First-principles data

PBEsol ΔSCF on r2SCAN+rVV10 geometries run on bare Co(0001) surface, surface Co atom (bonded to 9 Co, and to S of the adsorbate; 0.1 Å above the adsorbate-free surface's top heavy atom) beside reacted H2S (split into S (on Co) and 2 × H (on Co)), surface concentration Γ = 1.19 nm⁻² (remark: other products may be lower; about the mean of a spin-split line) finished: binding energy offset of the cobalt 2p3/2 photoemission peak from the substrate's own peak = -0.05 eV